YGa on AlN(000-1) / r2SCAN with HSE06 band edges (remark: this method failed its lab check) / Schottky barrier to the conduction band 2.16 eV / Schottky barrier to the valence band 3.44 eV
ZnSnO3(11-20) contacted by TiC(100) / r2SCAN+rVV10 with HSE06 band edges (remark: this method failed a lab check: a barrier's change between two metals on one substrate) / Schottky barrier to the conduction band 0.30 eV / Schottky barrier to the valence band 2.85 eV
film of Au(111) on rhombohedral trifluoride-type AlF3(10−10) / r2SCAN+rVV10 with HSE06 band edges / Schottky barrier to the conduction band 3.03 eV
a-Ta0.9Si0.1O2.45 deposited on GaN / r2SCAN with hybrid band edges (remark: a learned potential made the glass; this method failed a lab check: barrier for electrons) / ΔE_c (Ta0.9Si0.1O2.45 minus GaN) 1.327 eV
P-6m2 MoP(10-11) on Fm-3m TmN(100) / r2SCAN+rVV10 with HSE06 band edges (remark: this method failed a lab check: a barrier's change between two metals on one substrate; 4f levels left out) / Schottky barrier to the conduction band -0.02 eV / Schottky barrier to the valence band 0.95 eV
Th3P4(110) contacted by NbB(111) / r2SCAN+rVV10 with HSE06 band edges (remark: this method failed a lab check: a barrier's change between two metals on one substrate) / Schottky barrier to the conduction band -0.22 eV / Schottky barrier to the valence band 0.77 eV
NiSi on Si(111), with segregated Sc / r2SCAN with HSE06 band edges (remark: this method failed its lab check) / Schottky barrier to the conduction band 0.29 eV / Schottky barrier to the valence band 0.82 eV
film of Y(0001) on C(110) (diamond type) / r2SCAN+rVV10 with HSE06 band edges / Schottky barrier to the conduction band 4.15 eV
GaSb(110) contacted by tetragonal MoO2(100) / r2SCAN+rVV10 with HSE06 band edges (remark: this method failed a lab check: a barrier's change between two metals on one substrate) / Schottky barrier to the conduction band 0.59 eV / Schottky barrier to the valence band 0.03 eV
arsenene monolayer contacted by HfN(100) / r2SCAN+rVV10 with HSE06 band edges (remark: the sheet didn't stay whole; this method failed a lab check: a barrier's change between two contacts, against spectra) / Schottky barrier to the conduction band 0.45 eV / Schottky barrier to the valence band 1.655 eV
VPt/AlGaN2(0001) interface / r2SCAN with HSE06 band edges (remark: this method failed its lab check) / Schottky barrier to the conduction band 1.94 eV / Schottky barrier to the valence band 2.25 eV
film of CuZn(110) on Zr-terminated orthorhombic perovskite-type CaZrO3(010) / r2SCAN+rVV10 with HSE06 band edges / Schottky barrier to the conduction band 2.23 eV